* LaCoSi3 (space group I4mm), (100) surface, 8.3 Å film: DFT (r2SCAN) mean distance to the nearest neighbour 2.420 Å, distance between the film's outermost nuclei 6.285 Å, shortest distance between two atoms 2.190 Å
* (001) Nb2VC2 surface (space group C2/m, No. 12), film thickness 16.5 Å: DFT (r2SCAN) mean distance to the nearest neighbour 2.025 Å, distance between the film's outermost nuclei 15.20 Å, shortest distance between two atoms 1.860 Å
* plutonium diantimonide (PuSb2) (space group Cmce, No. 64), (110)-oriented surface, film thickness 8.6 Å: DFT-PBEsol mean distance to the nearest neighbour 2.979 Å, distance between the film's outermost nuclei 6.472 Å, shortest distance between two atoms 2.886 Å
* (101) Rh2PdSi2 surface (space group P4/mbm, No. 127), film thickness 10.3 Å: DFT (r2SCAN) mean distance to the nearest neighbour 2.402 Å, distance between the film's outermost nuclei 9.463 Å, shortest distance between two atoms 2.294 Å
* (10-11) Ga2Al3 surface (space group R-3m, No. 166), film thickness 5.0 Å: DFT (r2SCAN) mean distance to the nearest neighbour 2.522 Å, distance between the film's outermost nuclei 3.729 Å, shortest distance between two atoms 2.488 Å
* (001) FePTe surface (space group P2_1/c, No. 14), film thickness 8.2 Å: DFT (r2SCAN) mean distance to the nearest neighbour 2.273 Å, distance between the film's outermost nuclei 6.913 Å, shortest distance between two atoms 2.106 Å
* (100) Na2TlNbO4 surface (space group I-42m, No. 121), film thickness 11.8 Å: DFT-PBEsol mean distance to the nearest neighbour 2.060 Å, distance between the film's outermost nuclei 10.69 Å, shortest distance between two atoms 1.817 Å
* (100) InAl4N5 surface (space group I-4, No. 82), film thickness 7.1 Å: hybrid DFT (HSE06) mean distance to the nearest neighbour 1.865 Å, distance between the film's outermost nuclei 6.659 Å, shortest distance between two atoms 1.810 Å
* (10-10) MgZn2-type KAg2 surface, film thickness 14.9 Å: DFT (r2SCAN) mean distance to the nearest neighbour 3.025 Å, distance between the film's outermost nuclei 14.41 Å, shortest distance between two atoms 2.755 Å
* (311) fluorite-type radium difluoride surface, film thickness 9.5 Å: hybrid DFT (HSE06) mean distance to the nearest neighbour 2.590 Å, distance between the film's outermost nuclei 8.308 Å, shortest distance between two atoms 2.488 Å
* (010) MgHgZnTe3 surface (space group Cm, No. 8), film thickness 4.5 Å: hybrid DFT (HSE06) mean distance to the nearest neighbour 2.642 Å, distance between the film's outermost nuclei 2.764 Å, shortest distance between two atoms 2.573 Å
* TiTaB3 (space group Cmcm), (001) surface, 10.7 Å film: DFT (r2SCAN) mean distance to the nearest neighbour 1.989 Å, distance between the film's outermost nuclei 9.239 Å, shortest distance between two atoms 1.718 Å